DFT results

r²SCAN+rVV10 gives Pca2₁ Hf0.5Zr0.5O2 with 6.25% Gd on cation sites, compensated by vacancies on 1.56% of O sites (film orientation (001), biaxial strain -1%, one Hf15Zr15Gd2O63 SQS, switching path: uniform, via Pbcm, oxygen through the cation planes) (remark: this method missed its lab check; real films switch at far lower fields) an intrinsic coercive field for forward switching, from the steepest slope of the energy path of 17.5 MV/cm and an intrinsic coercive field from the maximum slope of the switching path, backward of 16.4 MV/cm.
r²SCAN+rVV10 predicts that gadolinium-doped wurtzite AlN (33.3% of cation sites) ((0001)-oriented film at +2% epitaxial strain, biaxial, one Al32Gd16N48 special quasirandom structure, uniform switching through the hexagonal layered (h-BN-type) phase) (remark: this method missed its lab check; real films switch at far lower fields) has an intrinsic coercive field for forward switching, from the steepest slope of the energy path of 26.8 MV/cm and an intrinsic coercive field from the maximum slope of the switching path, backward of 27.2 MV/cm.
LDA gives wurtzite Al0.75Sc0.25N with Zn on 8.33% of the cation sites and O on 8.33% of the anion sites (stress-free, one Al32Sc12Zn4N44O4 SQS, homogeneous ferroelectric reversal along the path through the layered-hexagonal nonpolar reference) (remark: the same calculation in r2SCAN+rVV10 missed its lab check; real films switch at far lower fields) an intrinsic coercive field for forward switching, from the steepest slope of the energy path of 13.6 MV/cm and an intrinsic coercive field from the maximum slope of the switching path, backward of 12.6 MV/cm.
PBEsol predicts that scandium-doped wurtzite GaN (33.3% of cation sites) ((0001)-oriented film at +1% epitaxial strain, biaxial, one Ga32Sc16N48 special quasirandom structure, uniform switching through the hexagonal layered (h-BN-type) phase) (remark: the same calculation in r2SCAN+rVV10 missed its lab check; real films switch at far lower fields) has an intrinsic coercive field for forward switching, from the steepest slope of the energy path of 20.5 MV/cm and an intrinsic coercive field from the maximum slope of the switching path, backward of 20.5 MV/cm.
r²SCAN+rVV10 gives polar orthorhombic ZrO2 (space group Pca2_1) with 12.5% of the cations replaced by Lu and 12.5% by Ta (0 GPa, one Zr24Lu4Ta4O64 quasirandom supercell, spatially uniform +P to −P switching, tetragonal pathway) (remark: this method missed its lab check; real films switch at far lower fields) an intrinsic coercive field for forward switching, from the steepest slope of the energy path of 10.2 MV/cm and an intrinsic coercive field from the maximum slope of the switching path, backward of 10.7 MV/cm.
r²SCAN+rVV10 gives polar orthorhombic (Pca21) Hf0.5Zr0.5O2 with La on 6.25% of the cation sites and compensating vacancies on 1.56% of the O sites ((001) film at 0% biaxial strain, one quasi-random Hf15Zr15La2O63 cell, uniform polarization reversal through the tetragonal structure) (remark: this method missed its lab check; the tetragonal structure is distorted; real films switch at far lower fields) an intrinsic coercive field for forward switching, from the steepest slope of the energy path of 10.5 MV/cm and an intrinsic coercive field from the maximum slope of the switching path, backward of 6.4 MV/cm.
r²SCAN gives polar orthorhombic (Pca21) HfO2 with Sr on 3.12% of the cation sites and compensating vacancies on 1.56% of the O sites ((111) film at -2% biaxial strain, one quasi-random Hf31SrO63 cell, uniform polarization reversal with the polar and spacer layers swapping roles) (remark: the same calculation in r2SCAN+rVV10 missed its lab check; real films switch at far lower fields) an intrinsic coercive field for forward switching, from the steepest slope of the energy path of 18.6 MV/cm and an intrinsic coercive field from the maximum slope of the switching path, backward of 8.1 MV/cm.
LDA predicts that Pca2₁ Hf0.5Zr0.5O2 with 6.25% Ga on cation sites, compensated by vacancies on 1.56% of O sites (film orientation (001), biaxial strain 0%, one Hf15Zr15Ga2O63 SQS, switching path: uniform, via Pbcm, oxygen through the cation planes) (remark: the same calculation in r2SCAN+rVV10 missed its lab check; real films switch at far lower fields) has an intrinsic coercive field for forward switching, from the steepest slope of the energy path of 17.1 MV/cm and an intrinsic coercive field from the maximum slope of the switching path, backward of 15.3 MV/cm.
PBEsol gives wurtzite AlN with Mg on 25% of the cation sites and Zr on 25% of the cation sites (stress-free, one quasi-random Al24Mg12Zr12N48 cell, uniform polarization reversal through the layered hexagonal structure) (remark: the same calculation in r2SCAN+rVV10 missed its lab check; real films switch at far lower fields) an intrinsic coercive field for forward switching, from the steepest slope of the energy path of 4.9 MV/cm and an intrinsic coercive field from the maximum slope of the switching path, backward of 5.5 MV/cm.
PBEsol predicts that lanthanum-doped wurtzite Ga0.75Sc0.25N (2.08% of cation sites) (stress-free, one Ga35Sc12LaN48 SQS, homogeneous ferroelectric reversal along the path through the layered-hexagonal nonpolar reference) (remark: the same calculation in r2SCAN+rVV10 missed its lab check; real films switch at far lower fields) has an intrinsic coercive field for forward switching, from the steepest slope of the energy path of 23.9 MV/cm and an intrinsic coercive field from the maximum slope of the switching path, backward of 23.7 MV/cm.
r²SCAN+rVV10 predicts that w-AlN:Sc with Sc at 50% of cation sites, located in every other (0001) cation plane (Al24Sc24N48 cell relaxed to zero stress, spatially uniform P reversal passing through the layered hexagonal configuration) (remark: this method missed its lab check; real films switch at far lower fields) has an intrinsic coercive field for forward switching, from the steepest slope of the energy path of 12.7 MV/cm and an intrinsic coercive field from the maximum slope of the switching path, backward of 12.7 MV/cm.
LDA gives lutetium-doped wurtzite GaN (16.7% of cation sites) ((0001)-oriented film at +3% epitaxial strain, biaxial, one Ga40Lu8N48 special quasirandom structure, uniform switching through the hexagonal layered (h-BN-type) phase) (remark: the same calculation in r2SCAN+rVV10 missed its lab check; real films switch at far lower fields) an intrinsic coercive field for forward switching, from the steepest slope of the energy path of 26.2 MV/cm and an intrinsic coercive field from the maximum slope of the switching path, backward of 26.3 MV/cm.
r²SCAN gives ZrO2:Ce (Pca2₁, Ce on 6.25% of cation sites) ((001) film, -3% biaxial strain, Zr30Ce2O64 SQS cell, homogeneous polarization switching with polar and spacer layers interchanged) (remark: the same calculation in r2SCAN+rVV10 missed its lab check; real films switch at far lower fields) an intrinsic coercive field for forward switching, from the steepest slope of the energy path of 9.6 MV/cm and an intrinsic coercive field from the maximum slope of the switching path, backward of 9.6 MV/cm.
r²SCAN+rVV10 predicts that w-Al0.75Sc0.25N with Be at 18.8% of the metal sites and charge-balancing vacancies at 6.25% of the N sites (stress-free, one Al27Sc12Be9N45 SQS, homogeneous ferroelectric reversal along the path through the layered-hexagonal nonpolar reference) (remark: this method missed its lab check; real films switch at far lower fields) has an intrinsic coercive field for forward switching, from the steepest slope of the energy path of 13.4 MV/cm and an intrinsic coercive field from the maximum slope of the switching path, backward of 14.1 MV/cm.
LDA gives ZrO2:Ge (Pca2₁, Ge on 6.25% of cation sites) ((111) film, 0% biaxial strain, Zr30Ge2O64 SQS cell, homogeneous polarization switching with polar and spacer layers interchanged) (remark: the same calculation in r2SCAN+rVV10 missed its lab check; real films switch at far lower fields) an intrinsic coercive field for forward switching, from the steepest slope of the energy path of 6.3 MV/cm and an intrinsic coercive field from the maximum slope of the switching path, backward of 6.3 MV/cm.
LDA predicts that Pca2_1 Hf0.5Zr0.5O2:(Al,Y) with 6.25% Al and 6.25% Y on the cation sublattice and 3.12% charge-compensating V_O on the O sublattice (zero external stress, single Hf14Zr14Al2Y2O62 SQS cell, concerted ferroelectric switching by O migration across the cation layers via Pbcm) (remark: the same calculation in r2SCAN+rVV10 missed its lab check; real films switch at far lower fields) has an intrinsic coercive field for forward switching, from the steepest slope of the energy path of 15.6 MV/cm and an intrinsic coercive field from the maximum slope of the switching path, backward of 17.5 MV/cm.
PBEsol gives polar orthorhombic (space group No. 29) Hf0.5Zr0.5O2 with Y on 6.25% of cation sites, compensating V_O on 1.56% and uncompensated V_O on 3.12% of O sites (at zero stress, one Hf15Zr15Y2O61 SQS realization, spatially uniform switching, roles of polar and spacer layers exchanged) (remark: the same calculation in r2SCAN+rVV10 missed its lab check; the saddle didn't fully converge; an electronic state is unsure; real films switch at far lower fields) an intrinsic coercive field for forward switching, from the steepest slope of the energy path of 9.4 MV/cm and an intrinsic coercive field from the maximum slope of the switching path, backward of 8.1 MV/cm.
r²SCAN predicts that Nb,N-codoped polar orthorhombic HfO2 (Pca2₁) with Nb on 3.12% of cation sites and N on 1.56% of anion sites (at zero stress, one Hf31NbO63N SQS realization, spatially uniform switching, roles of polar and spacer layers exchanged) (remark: the same calculation in r2SCAN+rVV10 missed its lab check; another path to the same state is lower; real films switch at far lower fields) has an intrinsic coercive field for forward switching, from the steepest slope of the energy path of 18.7 MV/cm and an intrinsic coercive field from the maximum slope of the switching path, backward of 17.9 MV/cm.
r²SCAN predicts that O-deficient orthorhombic Pca2_1 ZrO2 with uncompensated vacancies on 4.69% of the O sites (unclamped Zr32O61 supercell, homogeneous polarization inversion via centrosymmetric Pbcm, O shifting across the cation planes) (remark: the same calculation in r2SCAN+rVV10 missed its lab check; real films switch at far lower fields) has an intrinsic coercive field for forward switching, from the steepest slope of the energy path of 12.8 MV/cm and an intrinsic coercive field from the maximum slope of the switching path, backward of 12.5 MV/cm.
r²SCAN predicts that wurtzite ZnO with 50% Mg on the cation sublattice, the Mg atoms filling neighboring basal planes in turn (Zn24Mg24O48 cell relaxed to zero stress, spatially uniform P reversal passing through the layered hexagonal configuration) (remark: the same calculation in r2SCAN+rVV10 missed its lab check; real films switch at far lower fields) has an intrinsic coercive field for forward switching, from the steepest slope of the energy path of 10.9 MV/cm and an intrinsic coercive field from the maximum slope of the switching path, backward of 10.9 MV/cm.
r²SCAN+rVV10 gives polar orthorhombic ZrO2 (space group Pca2_1) with 6.25% of the cations replaced by Lu and 6.25% by Ta (zero external stress, single Zr28Lu2Ta2O64 SQS cell, concerted ferroelectric switching by O migration across the cation layers via Pbcm) (remark: this method missed its lab check; real films switch at far lower fields) an intrinsic coercive field for forward switching, from the steepest slope of the energy path of 14.1 MV/cm and an intrinsic coercive field from the maximum slope of the switching path, backward of 14.1 MV/cm.
r²SCAN predicts that polar orthorhombic (Pca21) ZrO2 with Ca on 3.12% of the cation sites and compensating vacancies on 1.56% of the O sites ((111) film at 0% biaxial strain, one quasi-random Zr31CaO63 cell, uniform polarization reversal with the polar and spacer layers swapping roles) (remark: the same calculation in r2SCAN+rVV10 missed its lab check; real films switch at far lower fields) has an intrinsic coercive field for forward switching, from the steepest slope of the energy path of 7.9 MV/cm and an intrinsic coercive field from the maximum slope of the switching path, backward of 7.2 MV/cm.
PBEsol predicts that o-ZrO2 (Pca2₁, polar) (coherent (nucleation-free) switching with polar-spacer role reversal, (001) film, -3% biaxial strain) (remark: the same calculation in r2SCAN+rVV10 missed its lab check; real films switch at far lower fields) has an intrinsic coercive field for forward switching, from the steepest slope of the energy path of 12.0 MV/cm and an intrinsic coercive field from the maximum slope of the switching path, backward of 12.1 MV/cm.
PBEsol predicts that Mg-Hf co-doped wurtzite GaN with 8.33% Mg and 8.33% Hf on the cation sites (stress-free, one Ga40Mg4Hf4N48 SQS, homogeneous ferroelectric reversal along the path through the layered-hexagonal nonpolar reference) (remark: the same calculation in r2SCAN+rVV10 missed its lab check; real films switch at far lower fields) has an intrinsic coercive field for forward switching, from the steepest slope of the energy path of 29.8 MV/cm and an intrinsic coercive field from the maximum slope of the switching path, backward of 28.1 MV/cm.